First-principles data

gas-phase bond fission of ZnI₂ yielding ZnI + I / CCSD(T)//ωB97X-D3(BJ) (remark: not checked against measurements) / bond dissociation energy D_0: 3.22 eV